Simulation summary

Task: estimate the r²SCAN+rVV10 result for Cs2CeBr2Cl4 (#139).
Answer: minimum cerium–chlorine bond distance d_min 2.62 Å, minimum cerium–bromine bond distance d_min 2.77 Å and minimum cesium–chlorine bond distance d_min 3.77 Å

Q: What does r²SCAN give for Tl2SrCr2O8 (R-3m)?
A: The ΔHf is -2.01 eV per atom.

Q: What does HSE give for CoPuO4(OH)2 (#2)?
A: The largest unsigned sphere-projected magnetic moment among cobalt sites is 3.04 Bohr magnetons and the largest unsigned sphere-projected magnetic moment among plutonium sites is 1.27 Bohr magnetons.

Task: estimate the r²SCAN shifted to the HSE06 gap result for Ba2Ir3SbO12 (C2).
Answer: computed offset of the absorption onset above the band gap 0.12 eV, direct absorption edge (α = 10 μm⁻¹) 1.54 eV, direct absorption coefficient at 589 nm 49 per μm and theoretical maximum power conversion efficiency of a 0.5 μm thick solar cell from direct absorption 29.9 %

Task: estimate the r²SCAN+rVV10 result for TlBrCl4 (#15).
Answer: electron band mass 1.40 m0

Q: What does r²SCAN+U give for AgCdFeF6 (#102)?
A: The electron density-of-states effective mass is 28 m0, the NC (300 K) is 3.7e+21 per cm³, the energy offset of the next same-spin conduction band is 0.00 eV, the hole effective mass is 5.5 m0, the density-of-states mass md* for holes is 16 m0 and the effective density of states in the valence band at room temperature is 1.6e+21 per cm³.

Task: estimate the r²SCAN+rVV10 result for KPuTeS (R3m).
Answer: minimum plutonium–sulfur bond distance d_min 2.85 Å, minimum plutonium–tellurium bond distance d_min 3.12 Å and minimum potassium–sulfur bond distance d_min 3.27 Å

Q: What does r²SCAN give for Ba4Pd3Au (#25)?
A: The unscreened free-electron (Drude) plasma energy is 2.79 eV, the smallest principal Drude plasma energy ħω_p is 2.55 eV, the position of the lowest plasmon resonance is 8.02 eV, the αs (opaque sample) is 55 %, the luminous transmittance of a 10 nm thick film is 38 % and the width of the hyperbolic region is 0.00 eV.